Crystal	Symmetry	Case	Method	Remark	Result
orthorhombic NiGe	Pnma	(100) surface, 10.6 Å film	LDA	-	DOS near EF (about ±0.2 eV) 0.433 states/eV per atom
orthorhombic Ti2NbCN2(001) slab	Immm	t_film = 18.3 Å	PBEsol	-	DOS near EF (about ±0.2 eV) 0.411 states/eV per atom
monoclinic intermetallic TiMoNi4(110) slab	C2/m	t_film = 7.5 Å	PBEsol	-	DOS near EF (about ±0.2 eV) 0.933 states/eV per atom
hexagonal intermetallic CuTiSn(10-10) slab	P6_3mc	t_film = 11.5 Å	PBE	-	DOS near EF (about ±0.2 eV) 0.764 states/eV per atom
tetragonal intermetallic NiRu(110) slab	P4/mmm	t_film = 9.0 Å	r2SCAN+rVV10	-	DOS near EF (about ±0.2 eV) 1.427 states/eV per atom
monoclinic intermetallic Pd2Ni5(100) slab	C2/m	t_film = 4.2 Å	LDA	-	DOS near EF (about ±0.2 eV) 1.883 states/eV per atom; spin polarization P close to the Fermi level -72.82 %; maximum spin magnetic moment on a single atom 0.753 Bohr magnetons
tetragonal CoNiSi4 (cobalt nickel silicide)	P4/mmm	-	LDA	-	DOS near EF (about ±0.2 eV) 0.199 states/eV per atom
hexagonal TaNbN2 (tantalum niobium nitride)	P-6m2	(11-20) surface, t_film = 7.3 Å	r2SCAN	-	DOS near EF (about ±0.2 eV) 0.457 states/eV per atom
orthorhombic CoCuSi2 (cobalt copper silicide)	Pmn2_1	(100) surface, t_film = 5.1 Å	PBEsol	-	DOS near EF (about ±0.2 eV) 0.482 states/eV per atom
tetragonal intermetallic Hf2Au	I4/mmm	-	r2SCAN	-	DOS near EF (about ±0.2 eV) 0.309 states/eV per atom; ⟨vF⟩ 5.480 10⁵ m/s
orthorhombic HFeSe2(010) slab	Pnnm	t_film = 5.9 Å	LDA	-	DOS near EF (about ±0.2 eV) 0.911 states/eV per atom; spin polarization P close to the Fermi level -62.87 %; maximum spin magnetic moment on a single atom 1.851 Bohr magnetons
hexagonal MoP (molybdenum phosphide)	P-6m2	(11-20) surface, t_film = 4.9 Å	LDA	-	DOS near EF (about ±0.2 eV) 0.434 states/eV per atom
orthorhombic Ti2CSi(100) slab	Pmn2_1	t_film = 8.9 Å	PBEsol	-	DOS near EF (about ±0.2 eV) 0.436 states/eV per atom
Ta2ZnS4	P-3m1	sheet, 2 layers	LDA	doubtful	DOS near EF (about ±0.2 eV) 0.127 states/eV per atom
cubic intermetallic PdZnAl(110) slab	F-43m	t_film = 10.4 Å	PBEsol	-	DOS near EF (about ±0.2 eV) 0.424 states/eV per atom
rhombohedral intermetallic NiAl3(11-20) slab	R-3m	t_film = 7.1 Å	PBEsol	-	DOS near EF (about ±0.2 eV) 0.486 states/eV per atom
tetragonal PaC2 (protactinium carbide)	I4/mmm	(001) surface, t_film = 9.1 Å	PBEsol	-	DOS near EF (about ±0.2 eV) 0.785 states/eV per atom
orthorhombic intermetallic Fe2CoNi	Pmma	-	r2SCAN	-	DOS near EF (about ±0.2 eV) 0.828 states/eV per atom; spin polarization P close to the Fermi level -70.24 %; maximum spin magnetic moment on a single atom 2.836 Bohr magnetons
NbGe2	I4/mmm	(001) surface, 4.2 Å film	r2SCAN	-	DOS near EF (about ±0.2 eV) 0.553 states/eV per atom
tetragonal CuO (copper oxide)	P4_2/mmc	(101) surface, t_film = 10.3 Å	LDA	-	DOS near EF (about ±0.2 eV) 0.622 states/eV per atom
monoclinic intermetallic Au3Cd2(001) slab	C2/m	t_film = 14.2 Å	PBEsol	doubtful: the k-mesh, or the interpolation on it, may be too coarse	DOS near EF (about ±0.2 eV) 0.259 states/eV per atom
monoclinic Pt3Se4Te2(100) slab	C2/m	t_film = 10.1 Å	PBE	-	DOS near EF (about ±0.2 eV) 0.505 states/eV per atom
LiZrSiP	P4/nmm	(100) surface, 5.3 Å film	PBE	-	DOS near EF (about ±0.2 eV) 0.718 states/eV per atom
B33 ZrNi(110) slab	-	t_film = 12.5 Å	PBEsol	-	DOS near EF (about ±0.2 eV) 0.843 states/eV per atom
hcp Cu(10-10) slab	-	t_film = 6.6 Å	LDA	-	DOS near EF (about ±0.2 eV) 0.366 states/eV per atom
tetragonal Hf3Ge2 (hafnium germanide)	P4/mbm	-	PBEsol	-	DOS near EF (about ±0.2 eV) 0.706 states/eV per atom
cubic Au(001) slab	Fm-3m	t_film = 4.2 Å	PBE	-	DOS near EF (about ±0.2 eV) 0.330 states/eV per atom
NiPd	-	(110) film, about 8 Å thick ({100} on the underlying cubic axes)	optB88-vdW	-	DOS near EF (about ±0.2 eV) 1.661 states/eV per atom; spin polarization P close to the Fermi level -71.11 %; maximum spin magnetic moment on a single atom 0.802 Bohr magnetons
trigonal Nb2CN(11-20) slab	P3m1	t_film = 9.8 Å	PW91	-	DOS near EF (about ±0.2 eV) 0.570 states/eV per atom
monoclinic intermetallic CoIr2(001) slab	C2/c	t_film = 10.8 Å	r2SCAN	-	DOS near EF (about ±0.2 eV) 1.129 states/eV per atom; spin polarization P close to the Fermi level -13.18 %; maximum spin magnetic moment on a single atom 1.944 Bohr magnetons
tetragonal SnCuO2 (tin copper oxide)	P4mm	ultrathin sheet, N = 2 layers	PBE+D3(BJ)	doubtful: the k-mesh, or the interpolation on it, may be too coarse	DOS near EF (about ±0.2 eV) 0.328 states/eV per atom
B2 CoFe(110) slab	-	t_film = 6.0 Å	PBE	-	DOS near EF (about ±0.2 eV) 0.788 states/eV per atom; spin polarization P close to the Fermi level -53.11 %; maximum spin magnetic moment on a single atom 2.869 Bohr magnetons